First-principles data

Cs2Cd3I8 (Cm) was studied in r2SCAN+rVV10, where its mean net atomic charge of Cs from Bader analysis equals 0.84 e, its mean net atomic charge of Cd from Bader analysis equals 0.80 e and its mean net atomic charge of I from Bader analysis equals -0.51 e.